formula & symmetry & case & functional & remark & result \\
\hline
Fe2CrCSn & P4/mmm & -1.5% uniaxial strain along [001] & PET-OMat-S (machine-learned potential) & without LO-TO splitting & top optical phonon 672 cm-1 \\
CsSr2O6I & R3 & - & HISS & - & computed band gap 5.1 eV \\